Calculated properties

Formula; System; Method; Remark; ΔE(quintet → singlet) excluding zero-point energy [eV]
gaseous Co(NH2)(iPr-amd)⁺; quintet, cation of: amido(N,N'-diisopropylacetamidinato)cobalt; PBE0-D3(BJ)//ωB97X-D3(BJ); "the singlet is spin-contaminated, so the true gap may differ much; a ground state's spin is unsure"; 0.49